Computed values

PBEsol on rescaled r²SCAN geometries gives a freestanding 2.98 nm thick membrane with (001) surface orientation, made of TiSi2 (titanium silicide) (Fddd) (a < b < c, 14 atomic layers thick, ordered N adlayer on the top surface at 5.1 atoms/nm²) (remark: not checked against measurements) a surface binding energy per adsorbed N atom with respect to ½ N2 (negative if favourable, not ZPE-corrected) of -1.47 eV.

RPBE on rescaled r²SCAN geometries gives a freestanding 0.71 nm thick membrane with (0001) surface orientation, made of WC (tungsten carbide) (P-6m2) (5 atomic layers, W-terminated on both sides, ordered N adlayer of 6.8 atoms/nm² on the top surface) (remark: not checked against measurements) a surface binding energy per adsorbed N atom with respect to ½ N2 (negative if favourable, not ZPE-corrected) of -1.51 eV.

DFT-r2SCAN gives a freestanding 0.75 nm thick membrane with (101) surface orientation, made of CuAl2 intermetallic (I4/mcm) (12 atomic layers, Al termination top and bottom, bulk-truncated d12(Al–Cu) = 0.34 Å, ordered N adatoms (4.3 nm⁻²) on the top face only) (remark: not checked against measurements; partly reconstructed from the ideal cut) a surface binding energy per adsorbed N atom with respect to ½ N2 (negative if favourable, not ZPE-corrected) of -0.84 eV.